DFT results

Task: estimate the HSE06-D3(BJ)//r²SCAN+rVV10 result for the reaction [CH3O3S]* + MoO2Cl2 → Cl* + [CH3O3S]MoO2Cl at a full inhibitor layer of methanesulfonic acid (bound by MeSO3H + OH* → CH3SO3* + H2O; 3.4 per nm²), less one molecule per cell, on OH-terminated amorphous SiO2 (4.1 OH nm⁻²) (1.45 nm² cell) (remark: not checked against measurements; one patch of a glass that a learned potential made; the slab has a lower form).
Answer: apparent activation energy relative to the separated reactants 0.81 eV, activation barrier from the adsorbed state 1.64 eV, reaction energy from the separated reactants to the adsorbed products -0.53 eV and overall reaction energy, separated reactants to separated products 0.52 eV

Q: What does r²SCAN+rVV10 give for copper adatom on free-standing single-layer 1T-SnS2 (remark: such values missed their lab check)?
A: The (+/2+) double donor level above the valence band is -0.77 eV, the (+/2+) double donor level below the conduction band is 2.73 eV, the defect level ε(+2/+1) with respect to the vacuum level is -7.89 eV, the (0/+) donor level above the valence band is 1.22 eV, the (0/+) donor level below the conduction band is 0.74 eV and the defect level ε(+1/0) with respect to the vacuum level is -5.90 eV.

Q: What does CCSD(T) with measured sublimation enthalpies and rev-vdW-DF2's formation energy of the solid give for the reaction NiCp2(g) + 4 SiH2I2(g) → NiSi2(s) + 2 CpH(g) + 2 SiI4(g) + 3 H2(g)?
A: The ΔrH(298 K) is -1.68 eV.

Q: What does CCSD(T)//ωB97X-D3(BJ) give for the gas-phase ion-pair formation e⁻ + NC4H8 → C4H7N⁺ (SMILES C1=NCCC1) + H⁻ + e⁻ (parent molecule: the neutral radical of the pyrrolidino ligand) (remark: not checked against measurements)?
A: The thermodynamic energy threshold E_thr at 0 K is 9.71 eV.

Task: estimate the HSE06 on r²SCAN geometries result for a Zn atom (neighbours O at 1.95, 2.02, 2.04 and 2.24 Å; H at 1.82 Å; nearest metal In at 2.93 Å; 1.82 Å from the defect) at an O vacancy holding two H (charge 0; as two H on metals; the missing O was bonded to 2 In, 1 Ga and 1 Zn; nearest metals In at 2.1 Å, Zn at 2.2 Å, Ga at 2.3 Å, In at 2.6 Å and Zn at 3.0 Å) in amorphous InGaZnO4 (remark: such values missed their lab check; a learned potential made the glass).
Answer: ⁶⁷Zn quadrupolar coupling constant C_Q -13.9 MHz and EFG tensor asymmetry 0.81

Task: estimate the rev-vdW-DF2 result for PhSH adsorbed on bare Ru(0001) (coverage 0.99 per nm², intact) (remark: at best metastable, as a reacted form is lower in r2SCAN+rVV10).
Answer: shortest S-Ru bond length between adsorbate and surface 2.37 Å

Q: What does DFT-PBEsol give for HfO2 in the monoclinic P21/c phase (clamped to the polar phase's (001) plane at -3% biaxial strain, in its own lowest orientation) (remark: not checked against measurements)?
A: The relative energy with respect to the ferroelectric Pca2_1 film is -53.2 meV per formula unit.

Q: What does DFT-r2SCAN give for an O atom (bonded to 2 In and 1 Zn; 3.43 Å from the defect) at an O vacancy (charge +2; the missing O was bonded to 3 In; nearest metals In at 2.2 Å, In at 2.9 Å, In at 3.0 Å, Zn at 3.1 Å and Ga at 3.6 Å) in amorphous oxide with a metal composition of In:Ga:Zn = 2:1:2 (remark: not checked against measurements; a learned potential made the glass; without the cell's charged background, about 0.2 eV higher per unit of positive charge; with the core hole its sign may differ)?
A: The initial-state ΔBE(O 1s) vs. the O mean in the defect-free film is -0.17 eV and the O 1s binding energy shift in the initial-state approximation, relative to the same atom without the defect is 0.08 eV.

Q: What does r²SCAN+rVV10 give for the reaction HF(g) → HF(surface, split or whole) on initially bare α-MoO3(010) slab carrying 3.1 adsorbed HF per nm² (1.29 nm² cell) (remark: not checked against measurements; the slab may be too thin)?
A: The average reaction energy from zero to this coverage is -0.44 eV and the mean energy of reaction for raising the coverage from 1.5 per nm² to this value is -0.51 eV.

Task: estimate the DFT-r2SCAN result for interstitial C at the intrinsic stacking fault on (111) in Rh (space group Fm-3m) (remark: not checked against measurements).
Answer: segregation energy for the most stable site in the planar fault, with negative values meaning binding 0.174 eV and minimum segregation energy among sites near the fault, negative if attractive 0.017 eV

Task: estimate the DFT-r2SCAN result for an O atom (bonded to 2 In and 1 Ga; to 3 In without the defect; 3.22 Å from the defect) at an O vacancy holding one H (charge -1; as H on metal; the missing O was bonded to 3 In and 1 Ga; nearest metals In at 2.0 Å, Ga at 2.1 Å, In at 2.5 Å, In at 3.3 Å and In at 3.6 Å) in indium gallium oxide (amorphous, 3 In per 1 Ga) (remark: not checked against measurements; a learned potential made the glass; it may ionize in a larger cell; metals trap two of the electrons, and in HSE06 such forms are almost never as stable as charge +1; includes a lasting rearrangement of the glass; without the cell's charged background, about 0.2 eV higher per unit of positive charge; with the core hole its sign may differ).
Answer: initial-state ΔBE(O 1s) vs. the O mean in the defect-free film -0.28 eV and O 1s binding energy shift in the initial-state approximation, relative to the same atom without the defect -0.14 eV

Task: estimate the harmonic transition-state theory on RPBE//rev-vdW-DF2 result for CH3CH2OH(ads) → CH2CH2OH(ads) + H(ads) on Mo(110) at a Br precoverage of 5.3 nm⁻² (1.12 nm² cell) (remark: the layer rearranges into a higher form than its reference, and a lower one may exist).
Answer: log10(k1/s⁻¹), forward step, T = 200 °C -2.7, log10(k1/s⁻¹), forward step, T = 300 °C -0.2, log10(k1/s⁻¹), forward step, T = 400 °C 1.5 and log10 of the reverse rate coefficient in s⁻¹ per surface site at 300 °C, for unit coverages of the reacting species 5.1

Q: What does r²SCAN+rVV10//rev-vdW-DF2 give for Al(C2H5)3Br* → Al(C2H5)2Br* + C2H5* on Al/Sc-terminated Al3Sc(111) (remark: this method puts whole depositions too far uphill)?
A: The reaction energy for separately adsorbed reactants and products is -0.74 eV.

Task: estimate the rev-vdW-DF2//r²SCAN+rVV10 result for AlMe2Cl adsorbed on fluorinated monoclinic ZrO2(-111), with 18.0 F per nm² (coverage 0.75 per nm², intact) (remark: not checked against measurements; the surface is metastable, as it has a lower form; at best metastable, as a reacted form is lower in r2SCAN+rVV10; a bond of the surface opens).
Answer: adsorption energy referenced to ½ [Me2AlCl]2 -0.55 eV

Task: estimate the BEEF-vdW on rev-vdW-DF2 geometries result for an ordered monolayer of the amine C8H19N (R-NH2 → RNH2*, R = octyl) on bare m-WO3(001) surface (3.69 molecules per nm², 2 per cell) (remark: not checked against measurements).
Answer: SAM formation energy per molecule vs the unfunctionalized surface and gas-phase precursor (negative if exothermic) -1.52 eV

Task: estimate the DFT-r2SCAN result for a Pd atom occupying an In lattice site (Pd_In) in bixbyite In2O3 (in its lowest form at each charge) (remark: not checked against measurements).
Answer: defect relaxation volume in charge state +1 at EF = E_VBM -5.8 Å³, relaxation volume in charge state +1 with the Fermi level at the conduction band minimum -0.4 Å³, linear strain dependence of the formation energy under in-plane biaxial tension on (001), defect charge +1, Fermi level pinned at the valence band edge 62 meV/%, strain sensitivity of the defect formation energy under [110] uniaxial tensile stress, signed minimum over orientations (q = +1, Fermi level at VBM) 16 meV/% and strain coefficient of the formation energy (tension positive) for uniaxial loading along [110] with free lateral relaxation, most positive over orientations, charge +1, Fermi level at EV 26 meV/%

Q: What does r²SCAN+rVV10 give for the reaction PHC(CH3)3* → PC(CH3)3* + H* (decomposition of an adsorbed fragment; the group's H moves to a surface Si atom that is three or more bonds from its site, and its P atom bonds to a surface Si atom that is two bonds from its site) at the two atoms of one dimer (Si-PHC(CH3)3 and Si-H) on otherwise clean Si(001)-(2×1) surface (2.36 nm² cell) (remark: this method missed its lab check on barriers)?
A: The E_act is 0.93 eV and the barrier for the reverse reaction is 1.30 eV.

Task: estimate the PBE0-D3(BJ)//ωB97X-D3(BJ) result for the appearance of H⁺ from gaseous NHF2 under electron impact (co-products: NF2 + 2 e⁻) (remark: not checked against measurements).
Answer: thermodynamic energy threshold E_thr at 0 K 16.55 eV

Q: What does transition-state theory on HSE06-D3(BJ)//r²SCAN+rVV10 give for bis(cyclopentadienyl)dimethylhafnium adsorbed on a full inhibitor layer of butanal (bound by butanal → C4H8O*; 0.9 per nm²) on amorphous Si3N4 with surface densities of 4.3 NH2 and 4.3 NH per nm² (1.16 nm² cell, gas at 10 Pa) (remark: not checked against measurements; one patch of a glass that a learned potential made; the slab has a lower form; with estimated vibrations)?
A: The log10 θeq of the intact molecule at 250 °C, neglecting reactions is -5.3.

Task: estimate the scalar-relativistic CCSD(T) result for the C + Pt system (two neutral atoms in free space) (lowest electronic state found, relative to the separate atoms) (remark: not checked against measurements).
Answer: two-body interaction energy at 0.5 Å separation 722.8 eV, two-body interaction energy at 0.6 Å separation 403.9 eV and two-body interaction energy at 0.7 Å separation 226.6 eV

Q: What does r²SCAN-D4//ωB97X-D3(BJ) give for NbCl5 + SiH3N(CH3)2 → Nb(N(CH3)2)Cl4 + SiH3Cl (ligand exchange, gas phase) (remark: not checked against measurements)?
A: The singlet TS enthalpy relative to isolated reactants (T = 298 K) is 20.7 kJ/mol.

Task: estimate the DD-PBE0 on HSE06 geometries result for Ga on As's site in zinc-blende GaAs (space group F-43m) (charge +1, spin 3/2, about Td symmetry, nucleus: As with 4 Ga at 2.44 to 2.47 Å, 4.03 Å from the atom with the most spin, mean of 12 alike) (remark: the ground state is unsure).
Answer: CQ(⁷⁵As) 17.2 MHz and integrated spin magnetization in the atom's Voronoi volume 0.058 electrons

Q: What does optB88-vdW//rev-vdW-DF2 give for AlI3* on Al/Rh-terminated RhAl(110) (remark: the same calculation in rev-vdW-DF2 missed its lab check on binding energies; some starts fell apart, so it may be short-lived)?
A: The harmonic-oscillator adsorption free energy at 10 Pa, 200 °C is -1.65 eV, the harmonic-oscillator adsorption free energy at 10 Pa, 300 °C is -1.38 eV and the harmonic-oscillator adsorption free energy at 10 Pa, 400 °C is -1.12 eV.

Q: What does ωB97M-V//ωB97X-D3(BJ) give for the gas-phase dissociative ionization e⁻ + MgH(NHMe) → MgH + NHMe⁺ (rearranged) + 2 e⁻ (remark: not checked against measurements)?
A: The thermodynamic energy threshold E_thr at 0 K is 9.19 eV.